With r2SCAN with HSE06 band edges, we obtain for the RhSi–Si(110) interface, with interfacial Li (remark: this method failed its lab check) an n-SBH of 0.57 eV and a p-SBH of 0.55 eV. With r2SCAN+rVV10 with HSE06 band edges, we obtain for AuSn₄(001) [Ccce] on a BaAu₂O₄(101) [I4₁/a] substrate (remark: this method failed a lab check: a barrier's change between two metals on one substrate) an n-SBH of 0.64 eV and a p-SBH of 2.37 eV. With r2SCAN+rVV10 with HSE06 band edges, we obtain for P63/mmc Cd(0001) on Fd-3m La2Hf2O7(110) (remark: this method failed a lab check: a barrier's change between two metals on one substrate) an n-SBH of 2.06 eV and a p-SBH of 3.84 eV. Calculations on the YAg–GaN(0001̄) interface with r2SCAN with HSE06 band edges (remark: this method failed its lab check) yield an n-SBH of 0.21 eV and a p-SBH of 2.94 eV. With r2SCAN with HSE06 band edges, we obtain for the Zr₅Ge₃–CdTe(110) interface (remark: this method failed its lab check) an n-SBH of -0.08 eV and a p-SBH of 1.32 eV. Calculations on MnIr(101) [P4/mmm] on a BeO(101̄0) [P6₃mc] substrate with r2SCAN+rVV10 with HSE06 band edges (remark: this method failed a lab check: a barrier's change between two metals on one substrate) yield an n-SBH of 5.34 eV and a p-SBH of 4.26 eV. Calculations on TaB₂(0001) [P6/mmm] on a BaSiN₂(010) [Cmce] substrate with r2SCAN+rVV10 with HSE06 band edges (remark: this method failed a lab check: a barrier's change between two metals on one substrate) yield an n-SBH of 3.73 eV and a p-SBH of 0.40 eV. With HSE, we obtain for N in place of Si at the interface of Sc3Si5(11-20) on Si(001) (1.12×10¹⁴ per cm²) (remark: another sort of site lies lower; an idealized interface; the same calculation in r2SCAN failed its lab check) a barrier height for electrons (ΦB,n) of 0.19 eV and a SBH for holes of 0.96 eV. Calculations on the NiAl–Ga₂AsSb(110) interface with r2SCAN with HSE06 band edges (remark: this method failed a lab check: a barrier's change between two contacts on one III–V crystal; this method failed a lab check: a barrier's change between two nitrides or other such compounds on Si or Ge) yield an n-SBH of 0.07 eV and a p-SBH of 0.34 eV. Calculations on RhTe(101̄0) [P6₃/mmc] on a SrGd₂O₄(001) [Pnma] substrate with r2SCAN+rVV10 with HSE06 band edges (remark: this method failed a lab check: a barrier's change between two metals on one substrate; 4f levels left out) yield an n-SBH of 2.57 eV and a p-SBH of 2.52 eV. With r2SCAN with HSE06 band edges, we obtain for the YSn₃–GaN(101̄0) interface (remark: this method failed its lab check) an n-SBH of 1.09 eV and a p-SBH of 2.06 eV. With r2SCAN+rVV10 with HSE06 band edges, we obtain for the Au(111)/fluorite-type BaF₂(111) interface an n-SBH of 4.50 eV.